First-principles data

BaPdCuSb2 (P4/nmm), (100) surface plane, 9.3 Å film; PET-MAD-S 1.6 (machine-learned potential); surface energy γ: 0.68 J/m2
LaSc2Ga4 (Immm), (001) surface plane, 8.8 Å film; SG4 (remark: doubtful: it includes the strain energy of another functional's geometry); surface energy γ: 1.03 J/m2
NbNi3 (R-3m), (0001) surface plane, 19.2 Å film; HSE12 (remark: doubtful: it includes the strain energy of another functional's geometry); surface energy γ: 2.35 J/m2
Ba2TbNbO6 (I4/m), (100) surface plane, 8.9 Å film; DFT-HSE06 (remark: doubtful: it includes the strain energy of another functional's geometry); surface energy γ: 1.01 J/m2
TiRuP (P-62m), (10-10) surface plane, 5.4 Å film; DFT-HSE06 (remark: doubtful: it includes the strain energy of another functional's geometry); surface energy γ: 2.73 J/m2
Sc6Ru5Ge (Immm), (001) surface plane, 20.2 Å film; SevenNet-0 (machine-learned potential); surface energy γ: 1.59 J/m2
Ti3FeRh2 (P4/mmm), (101) surface plane, 11.2 Å film; DFT-r2SCAN; surface energy γ: 2.51 J/m2
Ti3Ir2NiGa3 (P-62m), (10-10) surface plane, 6.1 Å film; DFT-r2SCAN; surface energy γ: 2.50 J/m2
SiS2 (silicon disulfide) (Pna2_1), (010) surface plane, 11.6 Å film; DFT-HSE06; surface energy γ: 0.61 J/m2
Ti3Cu2Al4 (C2/m), (001) surface, 13.5 Å film; DFT-HSE06 (remark: doubtful: it includes the strain energy of another functional's geometry); surface energy γ: 1.78 J/m2
CaMg2Cu2 (I4/mmm), (100) surface plane, 4.2 Å film; DFT-HSE06 (remark: doubtful: it includes the strain energy of another functional's geometry); surface energy γ: 0.81 J/m2
Cs2IrCl4Br2 (I4/mmm), (100) surface plane, 14.8 Å film; DFT-PBEsol; surface energy γ: 0.12 J/m2